compound & space group & method & HSE06 ΔE_ads(O) [eV] & HSE06 ΔE_ads(S) [eV] & oxygen adsorption energy minus sulfur adsorption energy with the HSE06 hybrid functional [eV] \\
\hline
(010)-oriented Ag2ZnSiS4 surface & Pc, monoclinic & the study of adsorption in HSE06 (starting from r2SCAN's structures) & 1.84 & 1.09 & 0.75 \\